Calculated properties

rVV10 run on TaW₂S₆ (Cm, No. 8), ultrathin sheet, layer count 2 finished: average DOS within approximately ±0.2 eV of the Fermi level = 0.337 states/eV per atom
DFT (r2SCAN) run on Pt2Al3 (P-3m1), Zr substituting for Pt, 1 in 18 finished: substitution energy E_sub = 4.73 eV
DFT (r2SCAN) run on (110) Rh₇In₃ surface (C2/m, No. 12), 7.7 Å thick film finished: average nearest-neighbour interatomic distance = 2.626 Å, separation of the film's two opposite outermost atomic planes = 6.570 Å, minimum interatomic distance = 2.529 Å
DFT (LDA) run on ZrNi8Zn3 (P3m1), neutral Ni vacancy (site 1 of 4), 36-atom cell, from the pure elements (remark: doubtful: it includes the strain energy of another functional's geometry) finished: formation energy E_f = 1.68 eV
MS1 run on ruthenium monoboride (P6̄m2, No. 187), Ag dopant on a Ru site (Ag_Ru), 1/18 substitution finished: average DOS within approximately ±0.4 eV of the Fermi level = 0.324 states/eV per atom
DFT (r2SCAN) run on (110) VRh₂Ga surface (P4/mmm, No. 123), 3.9 Å thick film finished: workfunction = 4.61 eV
DFT-PBEsol run on (100) La₄GaSb surface (C2/c, No. 15), 4.1 Å thick film finished: surface energy σ = 1.05 J/m²
DFT (r2SCAN) run on MgAgSn (F4̄3m, No. 216) finished: unit-cell parameter a = 6.480 Å
OFR2 run on GaGe₂Sb (I4̄2d, No. 122) finished: average DOS within approximately ±0.4 eV of the Fermi level = 0.060 states/eV per atom
r²SCAN+rVV10 run on MgVI₄ (R3̄m, No. 166), Ba dopant on a Mg site (Ba_Mg), 1/4 substitution finished: substitution energy E_sub = -1.11 eV
optB88-vdW run on CrCuAl₂ (P4/mmm, No. 123), neutral antisite Cu on the Al sublattice (Cu_Al), 32 atoms/cell finished: average DOS within approximately ±0.4 eV of the Fermi level = 0.574 states/eV per atom, spin polarisation near the Fermi level = -3.37 %, net spin magnetisation per cell = 12.71 Bohr magnetons, highest spin moment of any atom = 1.684 Bohr magnetons
hybrid DFT (HSE06) run on (001) TiCo₄Ge₆ surface (I4̄2m, No. 121), 12.7 Å thick film finished: average DOS within approximately ±0.2 eV of the Fermi level = 0.369 states/eV per atom